trigonal Te (space group P3121), Ti interstitial (Ti_i)
functional: HSE06
remark: a lower state may be missing; a charge may not be stable; a further charge may be stable; this method missed its lab check
q_max (stable charge states): 3 e

Si2CN4 (space group Aea2), substitutional Sb on the C site (Sb_C)
functional: r2SCAN with HSE06 band edges
remark: this method missed its lab check
q_max (stable charge states): 1 e

hafnon (HfSiO4), Ag interstitial (Ag_i)
functional: DD-RSH-CAM
remark: a lower state may be missing; the carriers may be the host's own; a further charge may be stable; a charge may not be stable; this method missed its lab check
q_max (stable charge states): 3 e

B4C (space group Cm), Ag interstitial (Ag_i)
functional: DD-RSH-CAM
remark: a lower state may be missing; a further charge may be stable; this method missed its lab check
q_max (stable charge states): 1 e

rhombohedral LiNbO3 (space group R3c), substitutional Ba on the Li site (Ba_Li)
functional: r2SCAN with HSE06 band edges
remark: a further charge may be stable; this method missed its lab check
q_max (stable charge states): 1 e
lowest stable charge state q: 0.00 e

Al4Sb3As (space group P-43m), substitutional O on the As site (O_As), an ordered alloy
functional: r2SCAN+rVV10 with HSE06 band edges
remark: a further charge may be stable; this method missed its lab check
q_max (stable charge states): 1 e
lowest stable charge state q: -1 e

Ga3AlP4 (space group P-43m), Fe on Al's site, an ordered alloy
functional: r2SCAN with HSE06 band edges
remark: this method missed its lab check
q_max (stable charge states): 0.00 e

galena (PbS) (space group Fm-3m), substitutional Br on the S site (Br_S)
functional: r2SCAN+rVV10 with HSE06 band edges
remark: a further charge may be stable; this method missed its lab check
q_max (stable charge states): 1 e
lowest stable charge state q: 0.00 e